Simulation summary

cubic Y2O3 (Ia-3), interstitial H next to interstitial H, charge 0, atom: Y with 6 O at 2.18 to 2.64 Å, 3.6 Å from the defect by r2SCAN ΔSCF (remark: such values missed their lab check, which had only other elements) -> Y 3d XPS chemical shift vs. the equivalent site in the defect-free crystal 0.37 eV, Y 3d core-level shift with respect to the site-averaged pristine bulk value 0.34 eV, Y 3d BE shift due to initial-state effects, relative to the same lattice site in the pristine bulk 0.37 eV, final-state contribution to the Y 3d core-level shift relative to the same site in the perfect crystal 0.00 eV